| formula | symmetry | method | result |
|---|---|---|---|
| Gd2Rh3Ir | R-3m | r²SCAN | net magnetic moment μ 2.3 μB per atom |
| TbThN2F | P3m1 | r²SCAN | density 9.49 g/cm3 |